{"compound": "Sc₂MoS", "space_group": "R3̄m", "method": "DFT-PBEsol", "formation energy [eV/atom]": -0.67}
{"compound": "Pb₂HgSe₃", "space_group": "Immm", "method": "DFT-PBEsol", "formation energy [eV/atom]": -0.37}
{"compound": "Ti₅Ir", "space_group": "C2/m", "method": "PET-OMAD-S (machine-learned potential)", "formation energy [eV/atom]": -0.37}
{"compound": "Zn3HfSe2Br6", "space_group": "P21/c", "method": "DFT-PBEsol", "formation energy [eV/atom]": -1.02}
{"compound": "Li3ClI2", "space_group": "Imm2", "method": "SCAN+rVV10", "formation energy [eV/atom]": -1.73}
{"compound": "Ag₂Bi₂ZrO₄Se₂", "space_group": "I4/mmm", "method": "r²SCAN+D3(BJ)", "formation energy [eV/atom]": -1.52}
{"compound": "Sr₂CuO₂ClBr", "space_group": "I4mm", "method": "MACE-MPA-0 (machine-learned potential)", "formation energy [eV/atom]": -2.15}
{"compound": "NbW₂AlC₂", "space_group": "P6₃/mmc", "method": "DFT-r2SCAN", "formation energy [eV/atom]": -0.24}
{"compound": "Sc₃As₂S", "space_group": "P6₃/mmc", "method": "DFT-PBEsol", "formation energy [eV/atom]": -1.60}
{"compound": "MnNiGe", "space_group": "P6₃/mmc", "method": "DFT (LDA)", "formation energy [eV/atom]": -0.21}
{"compound": "B7N4P3", "space_group": "I-4m2", "method": "PET-MAD-S 1.6 (machine-learned potential)", "formation energy [eV/atom]": -0.56}
{"compound": "K2PbCl4", "space_group": "C2/m", "method": "DFT-r2SCAN", "formation energy [eV/atom]": -1.85}